Simulation summary

When Sc2In2GaN5 (scandium indium gallium nitride) (R3m, rhombohedral) is calculated with DFT-PBEsol, the reciprocal of the direction-averaged inverse hole effective mass is 0.440 m₀.